| Formula | System | Functional | Remark | Electron affinity [eV] |
|---|---|---|---|---|
| HfSSe | two-dimensional structure | r²SCAN | doubtful | 5.01 |
| Ga2SbAsSe3Te3 | two-dimensional structure | GGA-PBEsol | doubtful | 5.18 |
| molybdenum disulphide (MoS2) | two-dimensional structure | revPBE | - | 4.01 |
| ZrHf2S3Se3 | two-dimensional structure, uniaxial strain εxx = +2%, x ∥ shortest lattice vector | GGA-PBEsol | - | 5.14 |
| bismuth(III) selenide (Bi2Se3) | two-dimensional structure | GGA-PBEsol | - | 5.11 |
| bismuth(III) telluride (Bi2Te3) | two-dimensional structure, isotropic in-plane strain of +0.75% | DFT-LDA | - | 4.71 |
| Hf3S5Te | two-dimensional structure | GGA-PBE | - | 4.92 |
| Bi2Te2Se | two-dimensional structure, isotropic in-plane strain of +1.6% | GGA-PBEsol | - | 4.84 |